Simulation summary

CuTi4Al5 (space group P4/mmm) by LDA -> electronic density of states near the Fermi level (within about 0.2 eV) 0.754 states/eV per atom
PbRbTe₂ (space group I4/mcm) by PBEsol -> electronic density of states near the Fermi level (within about 0.2 eV) 0.359 states/eV per atom
tetragonal IrTi, under uniaxial strain of +1.6% in the [110] direction, other dimensions fixed by HSE06 -> electronic density of states near the Fermi level (within about 0.2 eV) 0.591 states/eV per atom, ⟨v_F⟩ 5.633 10⁵ m/s, E(ε) − E(0) 4.012 meV/atom, uniaxial stress (tension positive) 5.332 GPa
ordered Ba₀.₅Ca₀.₅N₂ (space group C2), applied [001]–[010] shear of +4.5% by r2SCAN -> electronic density of states near the Fermi level (within about 0.2 eV) 0.444 states/eV per atom, E(ε) − E(0) 3.638 meV/atom, σ_shear 1.626 GPa
Cu3Au-type Ir₃Zr, P = 2 GPa by PBEsol -> electronic density of states near the Fermi level (within about 0.2 eV) 0.679 states/eV per atom, ⟨v_F⟩ 5.246 10⁵ m/s, isotropic shear modulus μ (Hill approximation) 170.5 GPa, VRH-averaged elastic modulus E 432.3 GPa, C11 459.3 GPa, C12 235.4 GPa
Ir₇Zr (space group Fm3̄m) by r2SCAN -> electronic density of states near the Fermi level (within about 0.2 eV) 0.700 states/eV per atom, isotropic shear modulus μ (Hill approximation) 194.1 GPa, VRH-averaged elastic modulus E 487.1 GPa, C11 531.0 GPa, C12 231.7 GPa, C44 230.9 GPa
full-Heusler Co₂FeGe by EV93 -> electronic density of states near the Fermi level (within about 0.2 eV) 0.726 states/eV per atom, ⟨v_F⟩ 2.899 10⁵ m/s, spin polarization near the Fermi level -54.14 %, maximum spin magnetic moment on a single atom 2.928 μ_B
Al₂In₄Ca₃ (space group C2/m) by PBEsol -> electronic density of states near the Fermi level (within about 0.2 eV) 0.443 states/eV per atom
NiCo3Ge3Si (space group R3) by HSE06 -> electronic density of states near the Fermi level (within about 0.2 eV) 0.281 states/eV per atom
NbZr₂Hf₂N₅ (space group R3̄m) by r2SCAN (remark: doubtful) -> electronic density of states near the Fermi level (within about 0.2 eV) 0.367 states/eV per atom
Zn₅Ag (space group Cmmm), under uniaxial strain of -2.25% in the [010] direction, other dimensions fixed by PBEsol -> electronic density of states near the Fermi level (within about 0.2 eV) 0.294 states/eV per atom, E(ε) − E(0) 3.452 meV/atom, uniaxial stress (tension positive) -3.348 GPa
Si₇C (space group Pm), P = 5 GPa by PBEsol -> electronic density of states near the Fermi level (within about 0.2 eV) 0.111 states/eV per atom
CdAg₂AuSc₄ (space group R3̄m), under uniaxial strain of +3% in the [0001] direction by LDA (VWN) -> electronic density of states near the Fermi level (within about 0.2 eV) 0.957 states/eV per atom
Al₄Hf₂Y (space group I4/mmm), biaxially strained by +1.6% in the (001) plane by LDA -> electronic density of states near the Fermi level (within about 0.2 eV) 0.875 states/eV per atom
V₄Ti₃Nb₂ (space group P3̄m1) by AM05 -> electronic density of states near the Fermi level (within about 0.2 eV) 1.267 states/eV per atom
PtCo₂La₆ (space group P3̄1m), fixed La₆Co₂Ni cell by r2SCAN -> electronic density of states near the Fermi level (within about 0.2 eV) 0.950 states/eV per atom, isotropic shear modulus μ (Hill approximation) 7.59 GPa, VRH-averaged elastic modulus E 20.62 GPa, C11 49.04 GPa, C12 20.00 GPa, C13 13.48 GPa
SnHf₃ (space group Pm3̄n), fixed Nb₃Sn cell by PBEsol -> electronic density of states near the Fermi level (within about 0.2 eV) 1.059 states/eV per atom, isotropic shear modulus μ (Hill approximation) 69.43 GPa, VRH-averaged elastic modulus E 187.3 GPa, C11 379.0 GPa, C12 120.8 GPa, C44 44.62 GPa
RuZr₆C (space group P1̄) by PBEsol -> electronic density of states near the Fermi level (within about 0.2 eV) 0.760 states/eV per atom, isotropic shear modulus μ (Hill approximation) 54.22 GPa, VRH-averaged elastic modulus E 141.2 GPa, Hill-averaged Poisson ratio 0.302, aggregate compressional wave velocity V_P 5.165 km/s, v_t (polycrystal) 2.748 km/s
Cd₃Au₄La (space group P4/mmm), fixed LaAu₄Al₃ cell by HSE06 -> electronic density of states near the Fermi level (within about 0.2 eV) 0.453 states/eV per atom
B2 ScAg (space group Pm3̄m) by LDA -> electronic density of states near the Fermi level (within about 0.2 eV) 0.874 states/eV per atom, ⟨v_F⟩ 4.304 10⁵ m/s
TiPd2 (space group I4/mmm), at 10 GPa by PBEsol -> electronic density of states near the Fermi level (within about 0.2 eV) 0.661 states/eV per atom, ⟨v_F⟩ 3.437 10⁵ m/s
Pd₃Pt₂ (space group I4/mmm) by HSE06 -> electronic density of states near the Fermi level (within about 0.2 eV) 1.210 states/eV per atom, isotropic shear modulus μ (Hill approximation) 40.02 GPa, VRH-averaged elastic modulus E 113.1 GPa, C11 290.0 GPa, C12 167.7 GPa, C13 192.3 GPa
hafnium silicon telluride (space group P4/nmm), fixed HfSiSe cell by WC -> electronic density of states near the Fermi level (within about 0.2 eV) 0.238 states/eV per atom
Nb2NiPt (space group P2/m), +0.75% biaxial strain in the (001) plane by r2SCAN -> electronic density of states near the Fermi level (within about 0.2 eV) 0.945 states/eV per atom, E(ε) − E(0) 1.825 meV/atom, half-trace of the in-plane stress tensor (compression negative) 2.747 GPa